Hf18Te17 (P4mm) / r²SCAN+D3 / formation energy: -0.8 eV per atom
W4(N2H)(N3)23 (P1) / HSE06+D3 / formation energy: 0.7 eV per atom
MnFe2B3 (Pmma) / DFT-r2SCAN / formation energy: -0.2 eV per atom
ZrPd16Au8Zn11Al12 (P-3m1) / DFT-r2SCAN / formation energy: -0.6 eV per atom